{"formula": "Yb-doped polar orthorhombic HfO2 (Pca2₁) with Yb on 18.8% of cation sites and charge-compensating vacancies on 4.69% of O sites", "case": "relaxed lattice parameters and positions (zero stress), one Hf26Yb6O61 SQS, no configurational averaging", "xc": "r2SCAN+rVV10", "remark": "the polar phase is strongly distorted; a more distorted form of the stress-free polar phase is lower", "Bader charge of Yb (average) [e]": 2.21, "Bader charge of Hf (average) [e]": 2.72, "Bader charge of O (average) [e]": -1.38}
{"formula": "Yb-doped antipolar orthorhombic Pbca HfO2 with 12.5% Yb on the cation sites and 3.12% charge-compensating O vacancies on the O sites", "case": "relaxed lattice parameters and positions (zero stress), one Hf28Yb4O62 SQS, no configurational averaging", "xc": "r2SCAN+rVV10", "Bader charge of Yb (average) [e]": 2.22, "Bader charge of Hf (average) [e]": 2.72, "Bader charge of O (average) [e]": -1.37}
{"formula": "Yb-doped polar orthorhombic Hf0.5Zr0.5O2 (Pca2₁) with Yb on 12.5% of cation sites and charge-compensating vacancies on 3.12% of O sites", "case": "relaxed lattice parameters and positions (zero stress), one Hf14Zr14Yb4O62 SQS, no configurational averaging", "xc": "r2SCAN+rVV10", "Bader charge of Yb (average) [e]": 2.22, "Bader charge of Hf (average) [e]": 2.72, "Bader charge of Zr (average) [e]": 2.68, "Bader charge of O (average) [e]": -1.36}